DFT results

ωB97M-V//ωB97X-D3(BJ) gives the gas-phase dissociation AgCl(CNMe)⁺ → Ag(CNMe)⁺ + Cl (CNMe: methyl isocyanide) (remark: not checked against measurements) a 0 K dissociation energy of 0.78 eV.

r²SCAN gives Cl at the Σ3 (112)[1-10] symmetric tilt grain boundary in fcc Cu (substituting for Cu 0.9 Å from the boundary plane, one solute atom per 0.63 nm²) (remark: this method missed its lab check) an energy change on moving the solute from a substitutional site in bulk Cu to the segregation site of -0.57 eV.

GGA-PBEsol predicts that bixbyite diindium trioxide [Ia-3] (S<sub>6</sub> site of the In sublattice) has an In self-force constant along the softest principal axis of 9.8 eV/Å², a middle eigenvalue of the on-site force-constant matrix of In of 18.2 eV/Å² and an on-site IFC of In (stiffest axis) of 18.2 eV/Å².

r2SCAN ΔSCF on r2SCAN+rVV10 geometries predicts that a surface Si atom (bonded to 3 O, and to C of the adsorbate; 1.4 Å below the adsorbate-free surface's top heavy atom) beside reacted InMe3 (split into C2H6In (on O) and CH3 (on Si)) on dried amorphous SiO<sub>2</sub> surface with strained, exposed Si and a free OH density of 1.4 nm⁻² (areal coverage of 0.69 per square nanometer) (remark: its lab check passed, but had no case like this; one small patch, and a learned potential made the glass; the surface is metastable, as it has a lower form; other products may be lower) has a Si 2p3/2 core-electron binding energy (CEBE) from the adsorbate-free substrate's vacuum level on a scale anchored to one measured line of 108.45 eV, a Si 2p3/2 relative binding energy (substrate line set to zero) of -0.36 eV, a Si 2p3/2 CLS in the initial-state approximation, relative to the substrate peak of -0.27 eV and a core-hole screening contribution to the Si 2p3/2 BE shift relative to the substrate signal of -0.09 eV.